Calculated properties

* Sc2CuSi2 (P4/mbm), using the Sc2AgSi2 cell parameters: MS0 DOS near EF (about ±0.2 eV) 0.465 states/eV per atom
* CaPbCdO2I2 (Cm): DD-RSH-CAM computed band gap 4.42 eV
* RhPb2 (Fm-3m): PBEsol lowest optical phonon frequency at Γ (imaginary shown as negative) 101.9 cm^-1
* TaCuGe (P63/mmc): LAK DOS near EF (about ±0.2 eV) 0.644 states/eV per atom
* RuPdAlGa (Pmmm): PBEsol ρ(300 K) 7.5 μΩ cm
* Mg6GeO8 (Fm-3m), under biaxial strain of -4.5% in the (001) plane, other dimensions fixed: HSE06 computed band gap 6.80 eV
* Ti2PdNiZn2In2 (P-4m2): r2SCAN+rVV10 formation energy per atom -0.31 eV/atom
* Ti5Al (Cmmm): r2SCAN mean atomic volume 16.8 Å³ per atom